With DFT-r2SCAN, we obtain for HfZrTi2Si8 (space group Cm) (remark: doubtful: it includes the strain energy of another functional's geometry) an energy of mixing from ZrTiSi4 and HfTiSi4 in the Amm2 structure of 1.260 meV/atom.